Simulation summary

| crystal | system | functional | remark | minimum bond distance r_min(Co–Si) [Å] | longest Co–Si bond length [Å] | length of the Co-Si bond to the adsorbed species [Å] |
|---|---|---|---|---|---|---|
| CoSi2(111) (bare, Si-Co-Si termination) | surface Co atom (bonded to 7 Si, and to Si of the adsorbate; 0.4 Å below the adsorbate-free surface's top heavy atom) beside reacted SiH3(NiPr2) (split into C6H16NSi (on Co and Si) and H (on Co and Si)), surface concentration Γ = 0.91 nm⁻² | r²SCAN+rVV10 | other products may be lower | 2.24 | 2.45 | 2.27 |